DFT results

LaPtO4 (space group #2) was studied in HSE06, where its shear modulus (Hill average) equals 37.90 GPa, its Young's modulus (Hill average) equals 100.2 GPa, its Poisson's ratio (Hill average) equals 0.322, its longitudinal speed of sound in a polycrystal equals 4.367 km/s, its transverse speed of sound in a polycrystal equals 2.236 km/s and its elastic Debye temperature equals 305.6 K.
Within EAM (force field), Al3NiPt4 (space group #139) (remark: doubtful: it relaxed to a cell whose proportions differ from the given one's by over 8%) is found to have a shear modulus (Hill average) of 61.00 GPa, a Young's modulus (Hill average) of 166.6 GPa, a highest zone-centre vibration of the computed cell of 329.8 cm⁻¹, a Poisson's ratio (Hill average) of 0.365, a longitudinal speed of sound in a polycrystal of 4.671 km/s and a transverse speed of sound in a polycrystal of 2.152 km/s.
Pt6Si3Ge (space group C2/m) was studied in PET-OMat-S (machine-learned potential), where its shear modulus (Hill average) equals 65.06 GPa, its Young's modulus (Hill average) equals 175.2 GPa, its highest zone-centre vibration of the computed cell equals 370.0 cm⁻¹, its energy of mixing from Pt3Ge2 and Pt3Si2 in the Cmcm structure equals -3.949 meV/atom, its Poisson's ratio (Hill average) equals 0.347 and its longitudinal speed of sound in a polycrystal equals 4.424 km/s.
Within rVV10, MgNbVO2F8 (space group #8) is found to have a shear modulus (Hill average) of 9.02 GPa, a Young's modulus (Hill average) of 24.13 GPa, a highest zone-centre vibration of the computed cell of 1065 cm⁻¹, an energy of mixing from MgV2O2F8 and MgNb2O2F8 in the C2/m structure of 2.540 meV/atom and a Poisson's ratio (Hill average) of 0.337.